When FE KNbO3 (tetragonal, P4mm, (001) orientation) between the Ir-terminated faces of two IrAl(001) electrodes shorted together (abrupt interfaces, CsCl-type IrAl strained to match a single-domain, KO-terminated film of 17 cation planes, numbered from the film face carrying negative bound charge) is calculated with r2SCAN+rVV10 (remark: not checked against measurements; the electrode is strained by up to 6.1%), the out-of-plane polar cation–anion displacement δ_z in cation plane 1 is 0.42 angstrom, the out-of-plane polar cation–anion displacement δ_z in cation plane 2 is 0.06 angstrom, the out-of-plane polar cation–anion displacement δ_z in cation plane 3 is 0.10 angstrom, the out-of-plane polar cation–anion displacement δ_z in cation plane 4 is 0.11 angstrom, the out-of-plane polar cation–anion displacement δ_z in cation plane 5 is 0.07 angstrom and the out-of-plane polar cation–anion displacement δ_z in cation plane 6 is 0.11 angstrom.
When Zn/θ-TaN(0001) (single adatom, clean Ta-terminated surface) is calculated with transition-state theory on r2SCAN+rVV10 with rev-vdW-DF2's prefactor (remark: this method missed its lab check on barriers; the slab's magnetism may be an artefact), the hopping rate per path in the easiest direction at 25 °C is 1.1e+08 s⁻¹, the hopping rate per path in the easiest direction at 100 °C is 8.2e+08 s⁻¹, the hopping rate per path in the easiest direction at 250 °C is 8.3e+09 s⁻¹ and the hopping rate per path in the easiest direction at 400 °C is 3e+10 s⁻¹.